Calculated properties

Calculations on O⁻ formation from gaseous SnOI2 by electron-induced ion-pair dissociation, leaving a rearranged SnI2⁺ fragment with r²SCAN-D4//ωB97X-D3(BJ) (remark: not checked against measurements) yield a minimum energy thermochemically required for the reaction at 0 K of 9.88 eV. With HSE06-D3(BJ)//r²SCAN+rVV10, we obtain for the reaction Fe(acac)3* + 3 H* (on O) → Fe vacancy holding 3 H + Fe(acac)3(g) at a top Fe atom (originally bonded to 5 O) on pristine α-Fe2O3(01-12) (1.35 nm² supercell) (remark: not checked against measurements; a state may be metastable; another spin state is close in energy; crowded by its periodic images) an energy required for desorption of the etch product of 3.15 eV. With r2SCAN meta-GGA, we obtain for substitutional rhodium (Rh_C) in cubic diamond (C) a minimum Rh–C interatomic distance in charge state 0 of 1.82 angstrom, an off-centre displacement of the Rh atom at charge 0 of 0.11 angstrom, a minimum Rh–C interatomic distance in charge state -1 of 1.81 angstrom and an off-centre displacement of the Rh atom at charge -1 of 0.23 angstrom. With HSE06-D3//r²SCAN+rVV10, we obtain for BF3/a-InGaZnO4 with 6.9 surface OH groups per nm² (non-dissociative adsorption, θ = 0.86 nm⁻²) (remark: not checked against measurements; partly dissociated, with a bond stretched by over 18%; one small patch, and a learned potential made the glass; the surface is metastable, as it has a lower form; a bond of the surface opens) an adsorbate binding energy E_b (more negative = stronger binding) of -1.71 eV. With DD-PBE0 on HSE06 geometries, we obtain for interstitial H next to interstitial H in monoclinic HfO2 (P21/c) (charge +1, spin 1/2, about C1 symmetry, nucleus: Hf with 7 O at 2.05 to 2.24 Å, 3.33 Å from the atom with the most spin) (remark: hardly checked against measurements for such a metal; this charge is never the stable one; the orbital term is left out, and may be large; the isotropic part lacks core polarization) a ¹⁷⁷Hf Fermi contact hyperfine interaction of 16.8 MHz and a dipolar ¹⁷⁷Hf hyperfine coupling constant T (A∥ = a_iso + 2T) of -0.88 MHz. With harmonic transition-state theory on optB88-vdW//rev-vdW-DF2, we obtain for the reaction Al(C2H5)F2* → Al(C2H5)F* + F* on Al/Co-terminated CoAl(110) (remark: the same calculation in rev-vdW-DF2 missed its lab check on barriers) a log10(k_1/s⁻¹), forward step, T = 200 °C of 6.5, a log10(k_1/s⁻¹), forward step, T = 300 °C of 7.6, a log10(k_1/s⁻¹), forward step, T = 400 °C of 8.5, a log10 of the reverse rate constant in s⁻¹ at 300 °C, per site at unit coverages of 12.0 and a log10 of the reactive sticking coefficient at 300 °C of 0.0. With ωB97X-D3(BJ), we obtain for the gas-phase ligand exchange Ru(Me-amd)2(CO)2 + Al(CH3)3 → Ru(Me-amd)(CH3)(CO)2 + Al(Me-amd)(CH3)2 (Me-amd: N,N'-dimethylacetamidinate) an entropy change at 298 K and 1 bar from the separated reactants to the singlet activated complex of step 1 of 2 of -239.9 J/(mol K) and a ΔZPE‡ relative to separated reactants (singlet path, step 1 of 2) of 12.6 kJ/mol. With r2SCAN meta-GGA, we obtain for SiO2 (No. 152) (α-quartz phase, (0001) biaxial tension with equal in-plane strains, zero out-of-plane normal stress) a biaxial modulus in the linear elastic regime of 92.0 GPa. With HSE06 on r²SCAN geometries, we obtain for interstitial Ir in a-SiCN:H with 39 at.% H (defect charge +1, E_F at mid-gap, mean over cells (lowest-energy site in each)) (remark: not checked against measurements; the glass is a bond-switching model; the glass settled further in some cells) an incorporation energy relative to an isolated Ir atom of -4.54 eV. Calculations on an unsupported (111) nanosheet comprising 8 cationic layers of orthorhombic Pca21-ZrO2 (polar axis ∥ c, H2O adsorbed on both sides (4 per side per 46 Å² cell), the positive side losing 1 H⁺ per cell to the negative side) with r²SCAN+rVV10 (remark: not checked against measurements) yield a specific surface energy (mean of both faces, relative to the crystal and free H2O at 0 K) of -0.3 J/m^2, an excess energy over the bulk monoclinic (P21/c) polymorph and free H2O molecules at 0 K of -22.2 meV per cation, a ΔE_bulk of the parent phase relative to the m-phase (P21/c) of 34.8 meV per cation and an E_ads(H2O) per cell vs. the bare slab (negative = favourable) of -11.424 eV. With DFT (PBEsol), we obtain for atomic chlorine adsorbed on the (111) surface of Cu (No. 225) (Cl* on the fcc site in the middle of the terrace (CN = 3 to terrace Cu), one adsorbate per 7.6 Å step length, non-reconstructed (332) vicinal slab, 11.7 Å terraces, close-packed B-step with a triangular microfacet) a z − z(unrelaxed terrace) of 1.78 angstrom and a d_min(Cl-Cu) of 2.33 angstrom. Calculations on the etch step (*N)2(*NH)SiF + CH2F2(g) → (*N)2SiF2 + *NH(CH2F) (CH2F2 breaking the Si-N back bond (to *NH)) on β-Si3N4(0001) surface with 6.0 NH2 and 6.0 NH groups per nm² (1.50 nm² supercell) with rev-vdW-DF2//r²SCAN+rVV10 (remark: r2SCAN+rVV10 missed its lab check on barriers) yield a barrier height measured from the adsorbed state of 3.83 eV, a relative energy of the transition state, with the separated reactants as zero of 3.58 eV and an overall barrier height, max(E_j − E_i) for state j after state i of 3.83 eV. Calculations on the gas-phase dissociative ionization e⁻ + SeH(OEt) → Se(OEt)⁺ + H + 2 e⁻ with ωB97M-V//ωB97X-D3(BJ) (remark: not checked against measurements) yield a minimum energy thermochemically required for the reaction at 0 K of 11.48 eV. With optB88-vdW//r²SCAN+rVV10, we obtain for the reaction RuO4 → RuO3* + O* on bare tetragonal W2N(001), of the β-Mo2N type (surface cell area 1.46 nm²) (remark: not checked against measurements; a structure isn't fully relaxed; its electronic state is in doubt; other bonds change too; the product is barely a minimum; the slab has a lower form) a reaction energy from the separated reactants to the adsorbed products of -9.40 eV. With DFT (PBEsol), we obtain for wurtzite Al0.83Sc0.17N with 4.17% La on the cation sublattice (single-domain, fully relaxed Al38Sc8La2N48 supercell, one special quasi-random structure) (remark: the same calculation in r2SCAN+rVV10 missed its lab check) a piezoelectric coefficient d33 of 12.0 pm/V, a piezoelectric coefficient d31 of -4.8 pm/V, a piezoelectric coefficient d15 of -4.6 pm/V and an effective thin-film piezoelectric constant d33,f, clamped in plane, along c of 7.48 pm/V. With r2SCAN meta-GGA, we obtain for a gallium-on-hafnium substitution (Ga_Hf) in ordered Hf0.5Zr0.5O2 (No. 7) (μ_tot(q = 0) = 1 μB, μ_tot(q = -1) = 0 μB) (remark: the same atoms are lower as another defect; such energies were too low in their lab check) a vertical PL energy, conduction band electron captured by the defect at q = 0 of 3.12 eV. With scalar-relativistic ωB97M-V, we obtain for the F–S pair (neutral atoms, isolated) (lowest electronic state found, relative to the separated-atom limit) (remark: not checked against measurements) an interaction energy ΔE_int at 0.35 Å of 952.5 eV, an interaction energy ΔE_int at 0.4 Å of 683.7 eV, an interaction energy ΔE_int at 0.45 Å of 509.7 eV, an interaction energy ΔE_int at 0.5 Å of 392.6 eV, an interaction energy ΔE_int at 0.6 Å of 237.9 eV and an interaction energy ΔE_int at 0.7 Å of 132.5 eV. Calculations on *CH3N → *CH3 + *N on RuAl(100) (Al-terminated) with rev-vdW-DF2 (remark: not checked against measurements) yield an energy of reaction with all species adsorbed separately of -0.31 eV. Calculations on an isolated pair of neutral P and Tc atoms (lowest electronic state found, relative to the separate atoms) with scalar-relativistic CCSD(T) (remark: not checked against measurements) yield an interaction energy ΔE_int at 1.1 Å of 64.35 eV, an interaction energy ΔE_int at 1.2 Å of 39.78 eV, an interaction energy ΔE_int at 1.3 Å of 24.47 eV, an interaction energy ΔE_int at 1.4 Å of 14.05 eV, an interaction energy ΔE_int at 1.5 Å of 7.295 eV and an interaction energy ΔE_int at 1.6 Å of 2.937 eV. Calculations on the reaction Mo(CO)6 → Mo(CO)5* + CO* at a full inhibitor layer of 2,2,6,6-tetramethyl-3,5-heptanedione (enol) (bound by Hthd → C11H19O2* + ½ H2; 1.3 per nm²), less one molecule per cell, on bare W(110) slab (lateral cell area 1.48 nm², under 10 Pa of gas) with transition-state theory on r²SCAN+rVV10 (remark: not checked against measurements; an upper limit; with estimated vibrations) yield a log10 of the reactive sticking coefficient at 250 °C of 0.0. Calculations on the O–Na pair (neutral atoms, isolated) (b = 0 trajectory on the lowest electronic state found, as a function of relative translational energy) with scalar-relativistic CCSD(T) (remark: not checked against measurements) yield an internuclear separation at closest approach for E = 3000 eV of 0.1641 angstrom. With r2SCAN meta-GGA, we obtain for the antipolar Pbca phase of ZrO2 with Al substituted on 12.5% of the cation sites and 3.12% of the O sites vacant for charge compensation (no applied stress, one SQS realization with cell contents Zr28Al4O62) (remark: not checked against measurements; the polar phase is strongly distorted) a relative energy (polar Pca2_1 phase = 0) of 43.5 meV per formula unit. With r2SCAN meta-GGA, we obtain for Mo3S3Br (No. 148) an a_hex of 9.633 angstrom and a lattice parameter c (hexagonal setting) of 10.435 angstrom. Calculations on gaseous SnI3 (name: tin triiodide) with CCSD(T)//ωB97X-D3(BJ) (remark: not checked against measurements; probably a little low, as the bonds to iodine come out too short) yield an EA_v of 3.15 eV and a VDE of the anion of 4.06 eV.